First-principles data

PBEsol+DMFT run on Heusler-type Mn3Si finished: largest long-lived d-shell local moment in the paramagnetic state = 2.215 Bohr magnetons, max. instantaneous d moment = 2.693 Bohr magnetons
HISS run on Y5Ge3C in P6_3/mcm, As_Ge center, substitution level 1/12 finished: mean density of states in a window of roughly ±0.4 eV centred on EF = 0.308 states/eV per atom
HISS+SOC run on CaZnSbH in R-3m, (11-20) surface, 4.3 Å film (remark: doubtful: it includes the strain energy of another functional's geometry) finished: E_surf = 0.46 J/m^2
GAM run on BaLa2RuO6 in R-3, neutral H interstitial, 40-atom cell (remark: doubtful) finished: computed widest band gap in the vicinity of the Fermi level = 0.698 eV
DFT-PBEsol run on CuCoS2, (11-20) film, thickness: approx. 12 Å, indexing: ordered cell, substitution: Cd for outermost Co finished: mean density of states in a window of roughly ±0.2 eV centred on EF = 0.518 states/eV per atom
r²SCAN0 run on BaSrCuSi2O7 in P21 finished: maximum local spin moment = 0.821 Bohr magnetons, mixing energy relative to Ba2CuSi2O7 and Sr2CuSi2O7 in the P-421m structure = -0.440 meV atom⁻¹
DFT (LDA) run on V4CrMn (1 1 0) in P4/mmm, 6.1 Å thick layer (remark: doubtful: it includes the strain energy of another functional's geometry) finished: E_surf = 3.51 J/m^2
DFT-PBEsol run on Sc4AuGa3 in P4/mmm, neutral Au-on-Ga antisite (site 2 of 2), 32-atom cell, from the pure elements (remark: doubtful) finished: E_f = -0.53 eV
DFT-r2SCAN run on Hf5Mo5Ge6 in P321, Bi_Ge center (next to 2 Ge, 5 Hf and 4 Mo), substitution level 1/12 finished: lattice parameter a = 7.784 Å, cell length c = 5.324 Å, average bond length at the dopant site (11 nearest neighbors) = 2.938 Å, change in average atomic volume = 2.169 %
rev-vdW-DF2 run on Ta4Co5, (100) film, ~12 Å thick ({110} of the parent cubic lattice), outermost Co replaced by Rh finished: work function = 4.53 eV
DFT-r2SCAN run on D019 Ti3Sn, Ga_Sn center, substitution level 1/6 finished: mean density of states in a window of roughly ±0.4 eV centred on EF = 1.053 states/eV per atom
DFT-r2SCAN run on Hf2RhAu3 in P4mm, neutral Rh vacancy, 24-atom cell finished: average outward relaxation of the first-neighbor shell around the defect = -0.040 Å, maximum host-atom displacement = 0.158 Å